With perturbation theory (r2SCAN), we obtain for Rb2Sn2O3 in #166 a clamped-ion permittivity ε∞ used for AMSET transport calculations of 4.4.